[DFT-HSE06] hexagonal GaN, Cd_Ga-C_N associate: metastable transition level above valence band (0/-1) = 0.73 eV, metastable transition level below conduction band (0/-1) = 2.47 eV
[DFT-r2SCAN] tetragonal SnO, V_O-F_O associate: metastable transition level above valence band (+3/+2) = 0.07 eV, metastable transition level above valence band (+2/+1) = -0.18 eV